{"compound": "CsNbRb2Te4", "space_group": "I-42m", "method": "r2SCAN+rVV10", "electron density-of-states effective mass [m_0]": 0.94, "conduction-band effective DOS at 300 K [cm^-3]": 2.3e+19, "ΔE to next CB [eV]": 0.02, "hole effective mass mp* [m_0]": 1.1, "m*_DOS,h [m_0]": 0.98, "VB effective density of states at 300 K [cm^-3]": 2.4e+19}